Simulation summary

a-In-Ga-O (cation ratio In:Ga = 1:1), In atom (with a share of the trapped electrons; neighbours O at 2.12, 2.14 and 2.16 Å; H at 2.11 Å; nearest metal In at 2.83 Å; 2.11 Å from the defect) at an O vacancy holding one H (charge -1; as H on metal; the missing O was bonded to 2 In and 1 Ga; nearest metals Ga at 1.7 Å, In at 2.3 Å, In at 2.4 Å, Ga at 3.1 Å and In at 3.2 Å); HSE06 on r²SCAN geometries (remark: such values missed their lab check, which had only other elements; a learned potential made the glass; metals trap two of the electrons, and in HSE06 such forms are almost never as stable as charge +1; the sign means little, as η is near 1); nuclear quadrupole interaction constant C_Q(¹¹⁵In): -286 MHz; η_Q: 0.98
a-SiO2 with 4.1 OH/nm², etch step (*O)2SiF(OH) + HF(g) + H2O(g) → (*O)SiF2(OH) + *OH + H2O(g) (HF breaking the Si-O back bond, with H2O as the proton's relay), starting geometry around one Si atom: Si-F bond of 1.59 Å, Si-O bonds of 1.59, 1.61 and 1.63 Å, in a cell of 1.45 nm²; r²SCAN+rVV10 (remark: not checked against measurements; a better way to the gas may need less; one patch of a glass that a learned potential made; one site of one small amorphous model; the reference surface relaxed to a lower form; the surface is metastable, as it has a lower form); desorption energy of the volatile product: 0.72 eV
atomic O adsorbed on bare TiC(100), coverage 0.82 per nm²; r²SCAN+rVV10 (remark: this method missed its lab check); energy of adsorption, negative when adsorption is favorable: -5.34 eV; adsorption energy using one-half the total energy of free O2 as the zero: -2.51 eV
isolated neutral Sc–Cr atom pair, lowest state identified, spin-unrestricted SCF; scalar-relativistic r²SCAN (remark: spin-contaminated, so the true ground state's may differ); twice the total spin projection (2S_z) at 1.8 Å: 3; twice the total spin projection (2S_z) at 2 Å: 3